When Si at the fcc Ir Σ9 (114)[1-10] symmetric tilt GB (preferred segregation site, areal solute density 1/1.25 nm⁻²) is calculated with r2SCAN, the distance between the silicon solute and its closest iridium neighbor is 2.43 Å, the Bader charge on the Si solute atom is 1.28 e and the site volume of the Si solute from Voronoi tessellation is 14.7 Å3.